## K3Pr2TmTe6 (C2/m)
r²SCAN+rVV10 results
electron effective mass along a: 0.43 m_e
electron effective mass m_e* along the b direction: 0.44 m_e
electron effective mass perpendicular to the ab plane: 0.74 m_e

## LaBaLiBr₆ (P-31c)
r²SCAN+rVV10 results
V_zz(Br): -6.30 ×10²¹ V/m²
EFG asymmetry parameter η at the Br site: 0.78
Br quadrupolar coupling constant C_Q (absolute value): 47.0 MHz
highest ν_NQR(Br): 25.8 MHz

## Pd₅La₃Si (Imma)
r²SCAN results
mean imaginary part of the interband dielectric function from 800 to 2500 nm: 36

## In2CrF5 (P-1)
r²SCAN+U shifted to the HSE06 gap results
calculated optical absorption onset relative to E_g: 0.23 eV
threshold energy for direct absorption of 10 per micrometer: 3.02 eV
589 nm absorption coefficient due to k-conserving transitions: 0.84 per μm
maximum theoretical PV efficiency for a 0.5-micrometer-thick absorber (direct absorption only): 18.7 %

## Bi₂Pd₃S₂ (C2/m)
r²SCAN results
remark: metallic, and in good metals electrons carry most of the heat
Pugh's ductility index (B/G): 4.13
longitudinal wave velocity: 2.99 km/s
shear wave velocity: 1.28 km/s
v_m: 1.44 km/s
Debye temperature (Θ_D): 155 K
minimum phonon thermal conductivity: 0.40 W/(m K)

## Nb₄InTe₄Se₄ (R3m)
r²SCAN+rVV10 results
effective density of states in the valence band at 300 K: 4.7e+20 cm^-3
VB1–VB2 splitting in the spin channel of the VBM: 0.25 eV
energy distance to the opposite-spin VBM: 0.18 eV

## blödite-type Na₂Co(SO₄)₂·4H₂O
r²SCAN+U results
mean atomic volume: 10 Å3/atom

## Np₂O₉P₂ (Cmce)
r²SCAN results
saturation magnetic polarisation J_s: 0.35 T

## ZnNi₅ (Pmmn)
r²SCAN results
V_zz(Zn): -0.28 ×10²¹ V/m²
EFG asymmetry parameter η at the Zn site: 0.10
Zn quadrupolar coupling constant C_Q (absolute value): 0.831 MHz
highest ν_NQR(Zn): 0.249 MHz

## HfCrLiSe₄ (P2/m)
r²SCAN results
CBM effective mass: 0.58 m_e

## Li₂NaSbBr₆ (R3)
r²SCAN+rVV10 results
mean atomic volume: 27 Å3/atom

## InCa₄Si₃ (Pmm2)
r²SCAN results
bulk modulus K: 50 GPa

## Ga₃Au₉La (C2/m)
r²SCAN results
orbital-resolved DOS at E_F for La 5d (eV⁻¹ per La atom): 0.67
orbital-resolved DOS at E_F for La 4f (eV⁻¹ per La atom): 0.083
orbital-resolved DOS at E_F for Au 5d (eV⁻¹ per Au atom): 0.084
orbital-resolved DOS at E_F for Ga 4s (eV⁻¹ per Ga atom): 0.11
orbital-resolved DOS at E_F for Ga 4p (eV⁻¹ per Ga atom): 0.29

## ZrRhLiO₄ (Imma)
r²SCAN shifted to the HSE06 gap results
n (E ∥ a, λ = 589 nm): 2.28
refractive index n along [010] at λ = 589 nm: 2.20
n (E ∥ c, λ = 589 nm): 2.18

## AuCuF₄ (P-1)
r²SCAN results
CBM effective mass: 3.90 m_e

## C₁₆H₁₀F₄O₂S₂ (C2/c)
r²SCAN+rVV10 results
V_zz(O): -17.6 ×10²¹ V/m²
EFG asymmetry parameter η at the O site: 0.25
O quadrupolar coupling constant C_Q (absolute value): 10.9 MHz
highest ν_NQR(O): 3.22 MHz
V_zz(S): 15.5 ×10²¹ V/m²
EFG asymmetry parameter η at the S site: 0.46

## PtNbZr₂ (Ama2)
r²SCAN results
imaginary part of the interband dielectric function at 3 eV: 13
imaginary part of the interband dielectric function at 5 eV: 11

## BiSb2Te4 (R-3m)
r²SCAN+rVV10 results
nearest-neighbour Sb–Te distance: 3.02 Å
nearest-neighbour Bi–Te distance: 3.16 Å

## IrCs₂OCl₅ (Cmcm)
r²SCAN+rVV10 results
C44: 7.2 GPa
C55: 13.2 GPa
C66: 11.2 GPa

## RaHf(BO3)2 (R-3c)
r²SCAN shifted to the HSE06 gap results
threshold energy for direct absorption of 1 per micrometer: 6.99 eV
calculated optical absorption onset relative to E_g: 0.93 eV
threshold energy for direct absorption of 10 per micrometer: 7.21 eV
589 nm absorption coefficient due to k-conserving transitions: 0.00 per μm
maximum theoretical PV efficiency for a 0.5-micrometer-thick absorber (direct absorption only): 0.0 %

## C20H30N2O6P2 (P-1)
r²SCAN+rVV10 shifted to the HSE06 gap results
n_∞: 1.67
high-frequency dielectric constant: 2.79
589 nm refractive index: 1.70
long-wavelength birefringence: 0.232
optical anisotropy Δn (589 nm): 0.274
V-number: 26

## CoSnF₆·6H₂O (P-1)
HSE results
calculated energy band gap: 4.2 eV

## FeWB₄ (P-6m2)
r²SCAN results
orbital-resolved DOS at E_F for W 5d (eV⁻¹ per W atom): 0.35
orbital-resolved DOS at E_F for Fe 3d (eV⁻¹ per Fe atom): 0.60
orbital-resolved DOS at E_F for B 2p (eV⁻¹ per B atom): 0.079

## C₁₃H₁₈ClNO (P-1)
r²SCAN+rVV10 results
energy spacing of the two uppermost valence bands: 0.00 eV